Computed values

Within r2SCAN, eta-AuSn4 (Ccce) (-0.8% biaxial strain in the (001) plane) is found to have a maximum first-shell bond length around gold of 2.897 Å and an out-of-plane strain normal to (001) of 0.617 %.